Computed values

Q: What does LAK on r2SCAN geometries give for a Ga atom (bonded to 4 O; 3.14 Å from the defect) at interstitial H (charge -1; as H on metal; nearest metals In at 1.8 Å, In at 2.8 Å, Zn at 3.1 Å, Ga at 3.1 Å and Zn at 3.3 Å) in a-InGaZnO4 model prepared by cooling at 270 K/ps (remark: such values missed their lab check; a learned potential made the glass; usually not the lowest form at this charge)?
A: The nuclear quadrupole coupling constant C_Q of ⁷¹Ga is -15.2 MHz.